DFT results

LDA run on Ge4Bi3SbSe10 in Pm (remark: doubtful: it includes the strain energy of another functional's geometry) finished: formation energy referenced to the Cm phases of Ge2Sb2Se5 and Ge2Bi2Se5 = 1.634 meV per atom